Q: What does r2SCAN meta-GGA give for tetragonal CaLaNi4Ge4 [P4/mmm]?
A: The DOS near E_F (about ±0.2 eV) is 0.705 states/eV per atom.

Q: What does r2SCAN meta-GGA give for tetragonal LaIr2Zn2 [I4/mmm] (+1.8% shear strain between [100] and [001])?
A: The DOS near E_F (about ±0.2 eV) is 0.407 states/eV per atom, the ΔE vs. the undeformed cell is 0.397 meV/atom and the stress in shear is 0.379 GPa.

Q: What does DFT-LDA give for Y5NiTe4 [I4/m]?
A: The DOS near E_F (about ±0.2 eV) is 0.741 states/eV per atom.

Task: estimate the r2SCAN meta-GGA result for tetragonal Ni5SnSb [P4/mmm].
Answer: DOS near E_F (about ±0.2 eV) 0.524 states/eV per atom

Q: What does WC give for TaTiRu3Co3 [P-4m2]?
A: The DOS near E_F (about ±0.2 eV) is 1.223 states/eV per atom.

Q: What does HSE06 hybrid DFT give for monoclinic Pt4MgGa5 [Cm] (+1% uniaxial strain along [001])?
A: The DOS near E_F (about ±0.2 eV) is 0.218 states/eV per atom, the ΔE vs. the undeformed cell is 0.762 meV/atom and the longitudinal stress in uniaxial tension (+) or compression (−) is 1.381 GPa.

Task: estimate the AM05 result for AgRuNi2C [P4/mmm] (on the lattice of MgRuNi2C).
Answer: DOS near E_F (about ±0.2 eV) 1.092 states/eV per atom and maximum local spin moment 0.000 μB

Task: estimate the rVV10 result for orthorhombic V3Hf4Ga [Pmmm] (remark: doubtful).
Answer: DOS near E_F (about ±0.2 eV) 1.298 states/eV per atom, spin polarisation near the Fermi level -18.79 %, Hill-averaged shear modulus G_H 43.00 GPa, E_Hill 114.5 GPa, maximum local spin moment 1.597 μB and magnetocrystalline anisotropy energy (positive for an easy axis) -0.057 meV/atom

Task: estimate the rMS-RPBEl result for hexagonal Ti6MgS2 [P-62m].
Answer: DOS near E_F (about ±0.2 eV) 0.477 states/eV per atom

Q: What does TASK give for trigonal HfZrTaS6 [P3m1] (at 1 GPa)?
A: The DOS near E_F (about ±0.2 eV) is 0.256 states/eV per atom.

Q: What does r2SCAN meta-GGA give for SnGe7C2 [I-4m2] (+1.5% uniaxial strain along [100]) (remark: doubtful)?
A: The DOS near E_F (about ±0.2 eV) is 0.150 states/eV per atom.

Q: What does HSE06 hybrid DFT give for tetragonal CaCuZnGe2 [I-4m2]?
A: The DOS near E_F (about ±0.2 eV) is 0.158 states/eV per atom, the Hill-averaged shear modulus G_H is 47.85 GPa, the E_Hill is 117.9 GPa, the elastic stiffness constant C11 is 140.0 GPa, the elastic stiffness constant C12 is 27.23 GPa and the elastic stiffness constant C13 is 44.69 GPa.